## Hf adatom on Ir(111)
PBEsol results
remark: the same calculation in r2SCAN+rVV10 missed its lab check on barriers
ΔE_hop, easy direction: 0.454 eV